Calculations on a rocksalt MgO/CaO (001) superlattice (period of 3 + 1 cation planes, relaxed to zero stress) with HSE06 on r2SCAN+rVV10 geometries (remark: not checked against measurements) yield an energy relative to 0.75 rock-salt MgO + 0.25 rock-salt CaO of 232.0 meV per formula unit.